[HSE06 hybrid DFT] Ca5SnTe6 (space group C2/m, no. 12), (101) facet, top layer Ca3SnTe4 (out of Ca5SnTe6), then Ca5SnTe6, from the bulk band edges: ionization energy = 4.94 eV
[r2SCAN+rVV10] rubidium cadmium bromide (space group Pnma, no. 62), (001) facet, top layer Br, then Cd, from the bulk band edges: ionization energy = 7.29 eV
[r2SCAN+rVV10] lead diselenide (space group C2/m, no. 12), (111) facet, top layer Se, then Se and Pb, from the bulk band edges: ionization energy = 4.94 eV
[HSE06 hybrid DFT] Mg2Cd3TeS4 (space group I-4m2, no. 119), (001) facet, top layer a half layer of Te, then Cd, from the bulk band edges: ionization energy = 6.62 eV
[HSE06 hybrid DFT] aluminum niobate (space group P2/c, no. 13), (010) facet, top layer 2 O, then Al, from the bulk band edges: ionization energy = 8.28 eV
[HSE06 hybrid DFT] Cu2In2SeS3 (space group C2), (001) surface, ending in Cu over S, from the bulk band edges: ionization energy = 5.85 eV
[HSE06 hybrid DFT] Na3SbO3 (space group I-43m), (310) surface, ending in Na (out of NaO) over Na (out of NaO), O (out of NaO), O (out of NaO), half a plane of Na2O2, Sb (out of NaSb), Na (out of NaO), O (out of NaO) and Sb, from the bulk band edges: ionization energy = 4.59 eV
[HSE06 hybrid DFT] SrGe(PO4)2 (space group C2/m, no. 12), (001) facet, top layer a half layer of Sr, then O, from the bulk band edges: ionization energy = 5.30 eV
[HSE06 hybrid DFT] AgCuIn2Te4 (space group I-4, no. 82), (101) facet, top layer Cu, then Te and Ag, from the bulk band edges: ionization energy = 5.32 eV
[HSE06 hybrid DFT] Y2ZnSe4 (space group Fd-3m), (111) surface, ending in half a plane of Y over Zn, from the bulk band edges: ionization energy = 4.92 eV
[r2SCAN meta-GGA] magnesium tetraphosphide (space group P21/c, no. 14), (001) facet, top layer a half layer of P, then 2 P, from the bulk band edges: ionization energy = 5.51 eV
[HSE06 hybrid DFT] antifluorite dimagnesium carbide, (110) facet, top layer a half layer of Mg2C, then Mg2C, from the bulk band edges: ionization energy = 4.06 eV
[r2SCAN+U] Fe11O12 (space group P-1), (010) surface, ending in Fe3.5O3 (out of Fe4O3) over O, from the bulk band edges: ionization energy = 3.95 eV
[HSE06 hybrid DFT] Hf2Pd2InSb (space group I-42d, no. 122), (001) facet, top layer a half layer of Pd, then Hf2InSb, from the bulk band edges: ionization energy = 4.34 eV
[HSE06 hybrid DFT] HgP2 (space group Pna21, no. 33), (010) facet, top layer P, then Hg, from the bulk band edges: ionization energy = 5.32 eV
[r2SCAN meta-GGA] Ag2GaBS4 (space group I-4, no. 82), (102) facet, top layer S, then Ag2GaBS, from the bulk band edges: ionization energy = 5.95 eV